According to HSE06-D3(BJ)//r2SCAN+rVV10 with a ωB97M-V cluster correction, the etch step (*Ge)(*Si)SiCl2 + HCl(g) → (*Si)SiCl3 + *GeH (HCl breaking the Si-Ge back bond; once the site has reacted with 1 Cl2; Ge in place of one of the site's Si neighbours) on Si(100)-(2×1), with one Cl on each dimer atom (1.18 nm² cell) (remark: r2SCAN+rVV10 missed its lab check on barriers; includes the strain of a crowded layer) has an E(TS) − E(adsorbed state) of 1.68 eV, a transition-state energy relative to the separated reactants of 1.55 eV, a reverse barrier of 2.54 eV and an overall barrier (largest rise from any state to a later one) of 1.68 eV.
At the HSE06-D3(BJ)//r2SCAN+rVV10 level, the reaction O-H* + Ru(dmpd)2 → O-Ru(dmpd)* + Hdmpd (Ru(dmpd)2 = bis(2,4-dimethylpentadienyl)ruthenium) on methylated amorphous SiO2 (a model of SiOCH), with 2.8 Si-CH3 and 1.4 OH per nm² (1.45 nm² cell) (remark: r2SCAN+rVV10 missed its lab check on barriers; one patch of a glass that a learned potential made; the saddle may be that of another motion; the slab may have a lower form) shows a surface reaction barrier starting from the adsorbed state of 1.36 eV and a transition-state energy relative to the separated reactants of 0.35 eV.
According to r2SCAN+rVV10, the reaction N-H* + RuO4 → N-RuO3(OH)* on a-Si3N4 surface at coverages of 4.3 nm⁻² for F and 4.3 nm⁻² for NH (in-plane cell area 1.16 nm²) (remark: this method missed its lab check on barriers; a lower path may exist; its edge-sharing tetrahedra may be unusually reactive; one patch of a glass that a learned potential made; the slab has a lower form) has a surface reaction barrier starting from the adsorbed state of 1.83 eV and a transition-state energy relative to the separated reactants of 1.25 eV.
According to HSE06-D3(BJ)//r2SCAN+rVV10, the reaction HfCl4 → HfCl3* + Cl* on clean a-Al2O3 surface (in-plane cell area 1.11 nm²) (remark: r2SCAN+rVV10 missed its lab check on barriers; one patch of a glass that a learned potential made) has a surface reaction barrier starting from the adsorbed state of 0.46 eV and a transition-state energy relative to the separated reactants of -2.79 eV.
According to rev-vdW-DF2//r2SCAN+rVV10, the etch step (*Ge)(*Si)(*SiCl)GeCl + HCl(g) → (*Ge)(*SiCl)GeCl2 + *SiH (HCl breaking the Ge-Si back bond) on (100) surface of Si0.5Ge0.5 in the 2×1 reconstruction with one Cl at each end of every dimer (at the Ge that starts bonded to Cl at 2.16, Si at 2.41, Si at 2.47 and Ge at 2.44 Å, whose 2.41 Å bond breaks, 1.22 nm² cell) (remark: r2SCAN+rVV10 missed its lab check on barriers; a higher saddle may lie on the way; a lower path may exist; one random arrangement of the alloy; other bonds change too) has an E_act (adsorbed reactants → TS) of 1.67 eV, a transition-state energy relative to the separated reactants of 1.52 eV and an overall energy barrier (largest rise from any state to a later one) of 1.67 eV.
According to optB88-vdW//r2SCAN+rVV10, the reaction C3H9Si* + H2O → C3H10OSi + H* at a full inhibitor layer of (diethylamino)trimethylsilane (bound by SiMe3(NEt2) + H* → SiC3H9* + C4H11N; 2.5 per nm²) on amorphous HfO2 surface with an OH density of 6.7 nm⁻² (in-plane cell area 1.19 nm²) (remark: r2SCAN+rVV10 missed its lab check on layers' densities and losses; one patch of a glass that a learned potential made) has a surface reaction barrier starting from the adsorbed state of 2.00 eV, a transition-state energy relative to the separated reactants of 1.20 eV, an energy change of reaction from isolated reactants to adsorbed products of -0.38 eV, a reaction energy between isolated reactants and isolated products of 0.55 eV and a desorption energy of the gaseous by-product of 0.93 eV.
According to ωB97M-V//r2SCAN+rVV10 with a CCSD(T) cluster correction, the reaction SiH2Cl2(g) + H* → SiHCl2* + H2(g) (exchange with a surface group; the two bonds swap partners) at a surface Ge atom on hydrogen-passivated germanium (111) surface (in-plane supercell area 1.25 nm²) (remark: not checked against measurements) has a barrier height referenced to the adsorbed state of 2.58 eV, a transition-state energy relative to the separated reactants of 2.31 eV, an energy barrier of the reverse surface reaction, from adsorbed products of 2.77 eV and an overall energy barrier including desorption (largest rise from any state to a later one) of 2.58 eV.